Task: estimate the r2SCAN+rVV10 result for a C atom (in C9H24HfN3; bonded to 3 H and C; C-C 1.53 Å; one of 2 alike) of the adsorbed product of the step Hf(NEtMe)4 → Hf(NEtMe)3* + NEtMe* on bare, unpassivated (-111) surface of the monoclinic polymorph of HfO2 (coverage = 0.76/nm2) (remark: the product may have lower forms).
Answer: r(C-H) 1.09 Å and height above the topmost non-hydrogen atom of the adsorbate-free surface 4.8 Å

Q: What does HSE06 on r2SCAN+rVV10 geometries give for cation-codoped polar orthorhombic HfO2 containing Sc (6.25% of cation sites) and Ta (6.25% of cation sites) (cell relaxed to zero stress, single Hf28Sc2Ta2O64 SQS, all units switched together via the tetragonal structure) (remark: not checked against measurements)?
A: The polarisation switching barrier is 77.0 meV per formula unit.

Task: estimate the r2SCAN+rVV10 result for Al adatom on free-standing monolayer 2H-MoTe2 (remark: not checked against measurements).
Answer: E_f(q = 0), μ_Al = μ(fcc Al) 2.27 eV

Q: What does HSE06 at r2SCAN's lattice give for a C substitutional on Si in α-quartz silicon(IV) oxide (charge 0, C2 symmetry, local vibrational mode: the 3rd highest of 6, in a phonon gap) (remark: its lab check passed, but had no case like this)?
A: The harmonic wavenumber is 1027 cm⁻¹.

Task: estimate the r2SCAN+rVV10 result for a substrate-free Hf0.5Zr0.5O2 film 8 cation layers thick, cut parallel to the (112) plane of the tetragonal P42/nmc crystal (indexing cell: 3.6 × 3.6 × 5.2 Å, cation order: alternating Hf/Zr planes, biaxial strain: +3%, adsorbates: none) (remark: this method missed its lab check; it may have no barrier to the lower form; only metastable).
Answer: interlayer relaxation between cation layers 1 and 2 relative to the bulk (numbered from the surface, averaged over both faces) -9.0 %, interlayer relaxation between cation layers 2 and 3 relative to the bulk (numbered from the surface, averaged over both faces) 2.3 %, interlayer relaxation between cation layers 3 and 4 relative to the bulk (numbered from the surface, averaged over both faces) -2.8 % and interlayer relaxation between cation layers 4 and 5 relative to the bulk (numbered from the surface, averaged over both faces) 2.9 %

Task: estimate the CCSD(T)//ωB97X-D3(BJ) result for the gas-phase DEA channel AlH(OH) + e⁻ → AlH⁻ + OH (remark: not checked against measurements).
Answer: thermochemical threshold at 0 K 3.81 eV

Q: What does ωB97M-V//ωB97X-D3(BJ) give for the process GeBr2I(g) + e⁻ → GeBrI(g) + Br⁺(g) + 2e⁻ (remark: not checked against measurements)?
A: The thermochemical threshold at 0 K is 13.19 eV.

Task: estimate the rev-vdW-DF2 result for the CH3C(O)O/Mo(110) adsorption system (remark: this method missed its lab check).
Answer: energy of formation from CH4(g), H2O(g) and H2(g) 0.14 eV

Task: estimate the B2GP-PLYP-D3(BJ)//ωB97X-D3(BJ) result for the gas-phase dissociative ionization e⁻ + InMe(SH) → InMe + SH⁺ + 2 e⁻ (remark: not checked against measurements).
Answer: thermochemical threshold at 0 K 12.08 eV

Task: estimate the r2SCAN with semicore states result for an O atom (bonded to 1 In and 2 Zn at 1.87 to 2.05 Å) in a-InGaZnO4 at a low density of 4.75 g/cm³ (quenched, defect-free, sample ID 2) (remark: such values missed their lab check; a learned potential made the glass).
Answer: C_Q (e²qQ/h) of ¹⁷O 6.25 MHz

Q: What does r2SCAN+rVV10 give for a short-circuited TiN(111)/Al0.67Sc0.33N(0001)/TiN(111) capacitor with a wurtzite film and Ti-terminated electrodes (10-cation-plane alloy film, zigzag-chain minority-cation order, TiN (rock salt) strained to match, abrupt contacts, single-domain state, planes indexed from the contact P points away from) (remark: not checked against measurements; the electrode is strained by up to 5.6%)?
A: The layer-projected DOS at the Fermi energy, cation layer 1 is 0.057 per eV per cation, the layer-projected DOS at the Fermi energy, cation layer 2 is 0.0074 per eV per cation, the layer-projected DOS at the Fermi energy, cation layer 3 is 0.00077 per eV per cation, the layer-projected DOS at the Fermi energy, cation layer 4 is 8.2e-05 per eV per cation, the layer-projected DOS at the Fermi energy, cation layer 5 is 1.8e-05 per eV per cation and the layer-projected DOS at the Fermi energy, cation layer 6 is 2.6e-05 per eV per cation.

Q: What does r2SCAN+rVV10//rev-vdW-DF2 give for the CH2C(O)CHCC(C)CC/Ru(10-11) adsorption system (remark: the same calculation in rev-vdW-DF2 missed its lab check)?
A: The energy of formation from CH4(g), H2O(g) and H2(g) is 9.44 eV.

Q: What does r2SCAN+rVV10 give for wurtzite ZnO with Be on 25% of the cation sites ((0001) film at -3% biaxial strain, one quasi-random Zn36Be12O48 cell) (remark: not checked against measurements)?
A: The static relative permittivity ε_r normal to c at constant strain is 7.93 and the static dielectric constant parallel to c at constant strain, ε_∥^S is 9.62.

Task: estimate the LDA result for tetragonal (P42/nmc) HfO2 with Ga on 12.5% of the cation sites and Nb on 12.5% of the cation sites (stress-free, one quasi-random Hf24Ga4Nb4O64 cell) (remark: the same calculation in r2SCAN+rVV10 missed its lab check; the tetragonal cell is distorted, and is tetragonal only on average).
Answer: energy difference from the polar Pca2_1 phase, E − E(Pca2_1) -1.8 meV per formula unit

Task: estimate the DD-RSH-CAM result for a Fe substitutional on Mg in sellaite (magnesium difluoride).
Answer: distance between Fe and its nearest neighbor F in the -1 charge state 2.15 Å and Fe displacement from the ideal lattice site, charge state -1 0.00 Å

Task: estimate the scalar-relativistic LDA result for an isolated pair of neutral Mg and Sb atoms (lowest electronic state found, relative to the separate atoms) (remark: not checked against measurements; the basis may hold a barely bound electron too tightly).
Answer: interaction potential at an internuclear distance of 0.4 Å 2190.8 eV

Q: What does rev-vdW-DF2 give for ruthenium incorporated at one Sc lattice site 2.6 Å beneath the ScSi(010) surface (Sc-terminated) (axes c < a < b)?
A: The height h of Ru above the top atoms of the bare surface is -2.82 Å, the Ru off-centering distance is 0.39 Å, the shortest Ru–Si distance is 2.48 Å, the Ru Bader charge is -0.63 e and the maximum host-atom displacement is 0.19 Å.

Task: estimate the HSE06 ΔSCF on r2SCAN geometries result for a B substitutional on Si complexed with a vacant N site in β-trisilicon tetranitride (P63/m) (charge +2, on the N site with 3 Si at 1.73 Å, atom: Si with 3 N at 1.66 Å, 2.4 Å from the defect) (remark: such values missed their lab check; the frozen core may make Si's shifts 10 to 20% too large).
Answer: ΔBE(Si 2p) vs. defect-free bulk 1.83 eV

Q: What does PBEsol on r2SCAN+rVV10 geometries give for I41/amd TiO2 (anatase) as a freestanding (001) slab 6 cation layers thick (+2% in-plane biaxial strain, unpassivated) (remark: not checked against measurements; these methods wrongly put other TiO2 phases below rutile)?
A: The energy relative to the bulk rutile (P42/mnm) phase without strain is 314.7 meV per cation and the energy of the equally strained crystal that it was cut from relative to the bulk rutile (P42/mnm) phase without strain is -36.1 meV per cation.

Task: estimate the r²SCAN result for an O atom (bonded to 2 In and 1 Ga; 3.46 Å from the defect) at an O vacancy (charge 0; the missing O was bonded to 1 In, 1 Ga and 2 Zn; nearest metals Ga at 1.7 Å, In at 1.9 Å, Zn at 2.4 Å, Zn at 2.9 Å and Zn at 2.9 Å) in amorphous In-Ga-Zn oxide (In:Ga:Zn = 3:1:2) (remark: not checked against measurements; a learned potential made the glass; includes a lasting rearrangement of the glass; with the core hole its sign may differ).
Answer: initial-state O 1s core-level binding energy shift relative to the O average in the defect-free film 0.15 eV and initial-state contribution to the O 1s binding energy shift, referenced to the same atom with no defect present -0.05 eV

Q: What does r2SCAN-D4/SMD//B3LYP-D4 with no outer waters give for the aqueous conversion of [CrCl2(OH)3(H2O)]²⁻ (octahedral, quartet) to [CrCl2(OH)3]²⁻ (square pyramidal, quartet) (stoichiometry completed with H₂O(l)) (remark: not checked against measurements)?
A: The standard Gibbs free energy change at 25 °C is 14.9 kJ/mol.

Q: What does ωB97M-V/C-PCM//B3LYP-D4 give for Ge–H bond cleavage in GeH3-H by HF in aqueous solution (microsolvated by 3 additional H2O, c(etchant) = 1 mol/L, direct path without an adduct) (remark: this method missed its lab check; the change with temperature is unreliable; ωB97M-V's barriers for Ge and SiGe are far above those from measured etch rates)?
A: The log10 of the per-bond transition state theory rate in s⁻¹ at 80 °C in 1 M etchant is -10.4.

Q: What does BEEF-vdW + harmonic transition-state theory on rescaled rev-vdW-DF2 geometries and vibrations give for subsurface F migration toward the Si-terminated (111) surface of TiSi2 (C54) (axes a < b < c, the most weakly bound atom of an adsorbed layer of 4.4 F atoms/nm² (3 per cell), with the others left on the surface, from its most stable site 2.15 to 4.3 Å deep to that up to 2.15 Å deep) (remark: not checked against measurements; the clean surface is partly reconstructed; a lower route may have been missed)?
A: The decimal logarithm of the rate constant k in reciprocal seconds at 200 °C is 9.6, the decimal logarithm of the rate constant k in reciprocal seconds at 300 °C is 10.1 and the decimal logarithm of the rate constant k in reciprocal seconds at 400 °C is 10.5.

Q: What does r²SCAN give for O-vacancy defect in a-In-Ga-Zn-O of metal composition In:Ga:Zn = 1:2:1 (atomic) (site average, O bonded to 3×In + 1×Zn) (remark: a learned potential made the glass; not checked against measurements)?
A: The energy relative to the mean O site, charge state +2 is -0.10 eV.

Task: estimate the r²SCAN result for a C substitutional on P in cubic aluminum monophosphide (q = -1).
Answer: C–Al distance to the 4 nearest Al neighbors 2.00 Å and C–Al stretching force constant for the 4 nearest Al neighbors 7.5 eV/Å²

Task: estimate the HSE06+rVV10 on r2SCAN+rVV10 geometries result for one Ca atom on free-standing graphene with a single C vacancy whose 3 rim atoms are replaced by N (remark: the same calculation in r2SCAN+rVV10 missed its lab check).
Answer: maximum binding energy over all sites, relative to the free atom (positive = bound) 4.92 eV, relative energy of the permeation transition state (reference: isolated atom) 0.79 eV, energy at the most stable site relative to an adatom on the pristine sheet -4.01 eV and saddle-point energy for permeation through the sheet, relative to an adatom on the pristine sheet 1.69 eV

Q: What does ωB97M-V//ωB97X-D3(BJ) give for the gas-phase dissociative electron attachment e⁻ + HfCl(OMe) → Hf(OMe) + Cl⁻ (remark: not checked against measurements; the spin-orbit correction may lower a closed shell slightly too much)?
A: The thermochemical threshold at 0 K is 1.66 eV.

Q: What does PBE0-D3(BJ)//ωB97X-D3(BJ) give for the gas-phase dissociative electron attachment e⁻ + AsHBr → AsBr⁻ + H (remark: not checked against measurements)?
A: The thermochemical threshold at 0 K is 1.36 eV.

Q: What does optB88-vdW//rev-vdW-DF2 give for the reaction Ru(Me-amd)2(CO)* → Ru(Me-amd)2* + CO* on Al-terminated RuAl(100) (Me-amd: N,N'-dimethylacetamidinate) (remark: this method puts whole depositions too far uphill)?
A: The reaction energy for separately adsorbed reactants and products is 1.61 eV.

Task: estimate the r²SCAN result for an O atom (bonded to 2 In and 2 Zn; to 2 In and 1 Zn without the defect; 2.93 Å from the defect) at interstitial H (charge -1; as H on metal; nearest metals Ga at 1.6 Å, Zn at 2.4 Å, In at 2.7 Å, In at 3.3 Å and In at 3.3 Å) in amorphous oxide with a metal composition of In:Ga:Zn = 2:1:1 (remark: such values missed their lab check; a learned potential made the glass; usually not the lowest form at this charge).
Answer: C_Q (e²qQ/h) of ¹⁷O 3.67 MHz and quadrupolar asymmetry 0.73

Task: estimate the HSE06 on r2SCAN geometries result for a Zn atom (bonded to 5 O; 3.76 Å from the defect) at an O vacancy holding one H (charge -1; as H on metal; the missing O was bonded to 1 In, 1 Ga and 1 Zn; nearest metals Ga at 1.9 Å, Zn at 1.9 Å, In at 2.2 Å, In at 3.5 Å and Ga at 3.5 Å) in amorphous oxide with a metal composition of In:Ga:Zn = 2:1:2 (remark: such values missed their lab check; a learned potential made the glass; it may ionize in a larger cell; metals trap two of the electrons, and in HSE06 such forms are almost never as stable as charge +1).
Answer: ⁶⁷Zn C_Q -5.6 MHz

Task: estimate the r2SCAN+rVV10 result for SiH2Cl2 on clean W(110) (coverage 0.88 × 10¹⁴ cm⁻², molecular state) (remark: at best metastable, as a reacted form is lower in r2SCAN+rVV10).
Answer: surface preparation energy (distortion to the adsorption geometry) 0.16 eV, deformation energy of the adsorbate 2.58 eV, interaction energy between the deformed adsorbate and the deformed surface -5.87 eV, adsorption energy contribution from nonlocal vdW correlation -0.46 eV, ΔZPE_ads -0.04 eV and highest harmonic vibrational frequency of the adsorbate 1650 cm⁻¹